First-principles data

transition-state theory on ωB97M-V//r2SCAN+rVV10 with a CCSD(T) cluster correction predicts that the reaction O-H* + O-MoO2Cl* → (O)2MoO2* + HCl (later ligand exchange; following O-H* + MoO2Cl2 → O-MoO2Cl* + HCl; the grafted Mo is bonded to one O of the surface) on 2×1-reconstructed Si(100) with OH and H sharing each dimer and no alternation of the OH side along the row (surface supercell of 1.18 nm²) (remark: r2SCAN+rVV10 missed its lab check on barriers) has a log₁₀ of the first-order rate constant for barrier crossing at 100 °C, in s⁻¹ of 1.3, a log₁₀ of the first-order rate constant for barrier crossing at 200 °C, in s⁻¹ of 3.6, a log₁₀ of the first-order rate constant for barrier crossing at 300 °C, in s⁻¹ of 5.0 and a log₁₀ of the first-order rate constant for barrier crossing at 400 °C, in s⁻¹ of 6.0. transition-state theory on ωB97M-V//r2SCAN+rVV10 with a CCSD(T) cluster correction predicts that the etch step (*O)2SiF2 + HF(g) + H2O(g) → (*O)SiF3 + *OH + H2O(g) (HF breaking the Si-O back bond, with H2O as the proton's relay; once the site has reacted with 1 HF) on α-cristobalite SiO2(101) with 4.9 single silanols per nm² (1.63 nm² cell) (remark: r2SCAN+rVV10 missed its lab check on barriers; the products lie above the transition state; the saddle may be that of another motion) has a log10 k (k in s⁻¹) at 25 °C, starting from the adsorbed state of -0.6, a log10 k (k in s⁻¹) at 250 °C, starting from the adsorbed state of 5.1 and a log10 k (k in s⁻¹) at 600 °C, starting from the adsorbed state of 8.2.